First-principles data

formula	space group	case	theory	result
VSCl	C2/m	(40-1) surface	r2SCAN+D4	surface energy 0.2 J/m²
potassium cadmium arsenide (K$_{4}$CdAs$_{2}$)	R$\bar{3}$m, No. 166	-	hybrid DFT (HSE06)	calculated least direct gap 1.29 eV; calculated band gap with spin-orbit coupling 1.19 eV; density 2.54 g/cm³; energy above competing phases -52 meV/atom
6H-Ba$_{4}$Ta$_{2}$O$_{9}$(0001) surface	P6$_{3}$/m, No. 176	-	DFT (r2SCAN)	surface energy 0.7 J/m²
intermetallic Th$_{3}$Pd$_{12}$Hg	Im$\bar{3}$m, No. 229	-	DFT (r2SCAN)	bulk modulus 148 GPa
GdPd3As2	C2/m	(201) surface	DFT (r2SCAN)	surface energy 1.1 J/m²
niobium nickel silicide (Nb$_{3}$Ni$_{2}$Si)	Fd$\bar{3}$m, No. 227	-	DFT (r2SCAN)	energy of formation -0.4 eV per atom
hafnium zirconium nitride (HfZr$_{2}$N$_{4}$)	Pnma, No. 62	-	hybrid DFT (HSE06)	calculated least direct gap 0.57 eV; calculated band gap with spin-orbit coupling 0.57 eV
magnesium zinc arsenide (Mg$_{2}$ZnAs$_{2}$)	P3m1, No. 156	-	r2SCAN+rVV10	density 4.44 g/cm³; energy above competing phases 4 meV/atom; cohesive energy 2.89 eV/atom
cadmium zinc telluride (CdZn$_{2}$Te$_{3}$)	Cc, No. 9	-	HSE06 with spin-orbit coupling where it matters, at 300 K	density-of-states mass of the holes in HSE06 0.68 mₑ
In7NbSe20	P1	-	hybrid DFT (HSE06)	calculated band gap 1.3 eV
delafossite CuGaO2	R-3m	-	HSE06 with spin-orbit coupling where it matters, averaged at 300 K, over all directions	mean hole mass in HSE06 2.06 mₑ
AgFeV2O7	P-1	-	r2SCAN+U	calculated least direct gap 1.69 eV; calculated band gap with spin-orbit coupling 1.66 eV